Sn<sub>3</sub>C<sub>2</sub>Ge in No. 156, (11-20)-oriented surface, thickness t = 7.6 Å; DFT-LDA (remark: doubtful: it includes the strain energy of another functional's geometry); surface energy 0.98 J/m2
PdPb2 in I4/mcm, (101) surface, 4.4 Å film; DFT (PBEsol); mean distance to the nearest neighbour 2.785 Å; distance between the film's outermost nuclei 3.038 Å; shortest distance between two atoms 2.769 Å